Calculated properties

GFN1-xTB (tight binding) run on WZ InAs finished: lowest optical phonon at the zone centre (negative if imaginary) = 15.00 cm⁻¹
PBE run on Ba3ZrSn2O9 (#65), -0.75% biaxial strain in the (001) plane finished: mean electron mass = 0.30 m_e
LDA run on IrCoNiSi6 (#156), at 4.5 GPa finished: calculated band gap = 0.0 eV
RPBE run on KCdWNbO6 (F-43m) (remark: doubtful: it includes the strain energy of another functional's geometry) finished: energy of formation = -1.8 eV/atom
HSE06@PBE run on K3LaI6 (#225) finished: calculated band gap = 4.0 eV
MACE-MPA-0 (machine-learned potential) run on SnGeSi (#8), -1.6% biaxial strain in the (001) plane finished: volume = 25 Å³/atom
PBEsol run on MoNbCo4 (F-43m) finished: volume = 12 Å³/atom
PBE+D3(BJ) run on HfTiSn3S5Se5 (P3m1) finished: lattice constant a = 3.683 Å, lattice constant c = 29.37 Å, density = 5.476 g/cm³, mean distance to the nearest neighbour = 2.600 Å, shortest distance from Se to its first shell of neighbours = 2.675 Å, longest distance from Se to its first shell of neighbours = 2.689 Å
PBE run on Li2RhAl (F-43m) finished: density of states within about 0.2 eV of the Fermi level = 0.328 states/eV per atom, mean Fermi velocity = 7.889 10⁵ m/s
rev-vdW-DF2 run on GaGe2SbSe5 (#156), on the lattice of ScGe2SbSe5 finished: mean distance to the nearest neighbour = 2.747 Å, mean distance from the Ga site to its 6 nearest neighbours = 2.730 Å
HSE06@PBE run on CdSe (#186), on the lattice of CdS finished: calculated smallest direct gap = 1.779 eV; vs experimental value: unstrained CdSe (P63mc): band gap = 1.7 eV (300 K)
PBE run on Pt3Se4S2 (#146), -2% biaxial strain in the (0001) plane (remark: doubtful) finished: density of states within about 0.2 eV of the Fermi level = 0.150 states/eV per atom
Stillinger-Weber (force field) run on CdHg4Te5 (I-4m2), +1.5% biaxial strain in the (100) plane, other dimensions held finished: energy relative to the unstrained cell = 4.443 meV/atom, mean in-plane stress, positive in tension = 1.381 GPa
GW (G0W0 from PBEsol) run on zinc-blende SiC finished: calculated band gap = 2.2 eV; vs experimental value: band gap = 2.39 eV (3C)
LDA run on ordered WS0.75Se1.25 (#156) finished: mean electron mass = 0.40 m_e
MACE-MPA-0 (machine-learned potential) run on TaNb2MoCo8 (#115) finished: bulk modulus = 231 GPa
PBEsol run on TiMoSi4 (Amm2), +2.4% biaxial strain in the (100) plane finished: longest distance from Mo to its first shell of neighbours = 2.995 Å, strain normal to the (100) plane = -2.170 %
PBEsol run on TiSn2Si3O12 (P2), +2% biaxial strain in the (100) plane finished: lattice constant a = 5.700 Å, lattice constant b = 5.210 Å, lattice constant c = 9.460 Å, density = 3.321 g/cm³, mean distance to the nearest neighbour = 1.692 Å, shortest distance from Ti to its first shell of neighbours = 1.798 Å
r²SCAN+rVV10 run on CdPbSe2 (#99), at 4 GPa finished: density of states within about 0.2 eV of the Fermi level = 0.142 states/eV per atom
PBEsol run on NaAuBr2 (R-3m), at 1 GPa finished: mean electron mass = 0.23 m_e
PBEsol run on Zn3Pt3Si2 (#47), at 8 GPa (remark: doubtful: the k-mesh, or the interpolation on it, may be too coarse) finished: density of states within about 0.2 eV of the Fermi level = 0.276 states/eV per atom
optB88-vdW run on HfCSi (#43), at 1.5 GPa finished: volume = 14 Å³/atom
PBEsol run on Fe7Co4Ni3 (#123), -2.25% uniaxial strain along [001], other dimensions held (remark: doubtful) finished: energy relative to the unstrained cell = 4.306 meV/atom
MACE-MPA-0 (machine-learned potential) run on Sr3HfMoO7 (#107) (remark: without LO-TO splitting) finished: top optical phonon = 637 cm-1